DFT results

LAK run on Hf2ZrTi3Nb3Ga3 (Cmm2) (remark: doubtful: it includes the strain energy of another functional's geometry) finished: ΔH_mix relative to HfTiNbGa (P4mm) and ZrTiNbGa (P4mm) = 0.534 meV/atom